Calculated properties

Calculations on SnPbBr2I2 (space group Pm) (under biaxial strain of +2.4% in the (001) plane) with rev-vdW-DF2 yield a strain energy per atom of 3.510 meV per atom and a half-trace of the in-plane stress tensor (compression negative) of 0.586 GPa.

With PBE+D3(BJ), we obtain for Mo2S3Se (space group P3m1) (+3% biaxial strain in the (0001) plane) a strain energy per atom of 24.34 meV per atom and a half-trace of the in-plane stress tensor (compression negative) of 7.157 GPa.

With SevenNet-0 (machine-learned potential), we obtain for orthorhombic zinc germanium nitride (space group Pna21) (under biaxial strain of -1.2% in the (010) plane) a strain energy per atom of 3.108 meV per atom and a half-trace of the in-plane stress tensor (compression negative) of -3.536 GPa.

Calculations on chalcopyrite copper aluminum disulfide (space group I-42d) (+1% [001] uniaxial strain) with PET-OMat-S+D3(BJ) (machine-learned potential) yield a strain energy per atom of 0.316 meV per atom and a uniaxial stress (tension positive) of 0.578 GPa.

With PBEsol, we obtain for stannite copper cadmium tin sulfide (under biaxial strain of +1.2% in the (001) plane) a strain energy per atom of 1.238 meV per atom and a half-trace of the in-plane stress tensor (compression negative) of 0.873 GPa.

Calculations on lanthanum oxytelluride (La2O2Te) (space group I4/mmm) (under biaxial strain of -2% in the (001) plane) with PET-OMat-S (machine-learned potential) yield a strain energy per atom of 8.661 meV per atom and a half-trace of the in-plane stress tensor (compression negative) of -3.176 GPa.

With non-SCC DFTB (tight binding), we obtain for w-boron nitride (-3% [11-20] uniaxial strain) a strain energy per atom of 13.43 meV per atom and a uniaxial stress (tension positive) of -23.53 GPa.

Calculations on ilmenite-type ZnGeO3 (space group R-3) (+2% uniaxial strain along [1-100], other dimensions held) with rigid-ion Morse (force field) yield a strain energy per atom of 4.492 meV per atom and a uniaxial stress (tension positive) of 7.231 GPa.